Computed values

Y3RhAg2In3 in P-62m, No. 189 by r²SCAN => absorption cross section per unit volume of a small sphere in water from 400 to 700 nm 17 μm²/μm³, absorption cross section per unit volume of a small sphere in water from 700 to 1350 nm 7.3 μm²/μm³
ScPd4Ag3 in I4/mmm, No. 139 by r²SCAN => absorption cross section per unit volume of a small sphere in water from 400 to 700 nm 14 μm²/μm³, absorption cross section per unit volume of a small sphere in water from 700 to 1350 nm 5.1 μm²/μm³
Sc2Ni4Zn5 in Fmmm, No. 69 by r²SCAN => absorption cross section per unit volume of a small sphere in water from 400 to 700 nm 14 μm²/μm³, absorption cross section per unit volume of a small sphere in water from 700 to 1350 nm 5.8 μm²/μm³
Y5Al3C4 in P4/mbm, No. 127 by r²SCAN => absorption cross section per unit volume of a small sphere in water from 400 to 700 nm 14 μm²/μm³, absorption cross section per unit volume of a small sphere in water from 700 to 1350 nm 5.5 μm²/μm³